When P42/mnm MgF2(110) on P42/mnm ZnF2(110) is calculated with r2SCAN+rVV10, the interfacial work of separation is 1.62 J m-2, the minimum interfacial distance is 1.96 Å and the interface dipole Δ is -0.156 eV.